Calculated properties

Crystal & Symmetry & System & Method & Remark & Result \\
\hline
CaTiCl$_5$ & C2/c & - & HISS & - & largest atomic spin magnetic moment 0.879 Bohr magnetons \\
RbErS2 & R-3m & at 6 GPa & r2SCAN meta-GGA & - & largest atomic spin magnetic moment 2.811 Bohr magnetons \\
triclinic Sr2LaRuO6 & P-1 & - & HLE17 & doubtful: the run may have ended in a false, metastable or unconverged electronic or spin state & largest atomic spin magnetic moment 1.004 Bohr magnetons \\
Rb2TlTb3S6 & C2/m & at 0.5 GPa & HSE06 hybrid DFT & - & largest atomic spin magnetic moment 5.986 Bohr magnetons \\
Ba$_4$TiRuO$_8$ & Cmmm & -0.5% uniaxial strain along [010] & v2-sregTM & - & largest atomic spin magnetic moment 1.342 Bohr magnetons \\
BaCr2O5 & Pmmn & +3% uniaxial strain along [001] & r2SCAN meta-GGA & doubtful: the result may have an error that comes from the set-up or the analysis & largest atomic spin magnetic moment 1.599 Bohr magnetons \\
Ba$_2$UCuO$_6$ & I4/m & - & AK13 & - & largest atomic spin magnetic moment 0.604 Bohr magnetons \\
Cs2CuMnI5Cl & Fmm2 & spins 120° spiral & PBEsol+U & - & largest atomic spin magnetic moment 3.935 Bohr magnetons; E − E(FM start) 6.680 meV per Mn atom \\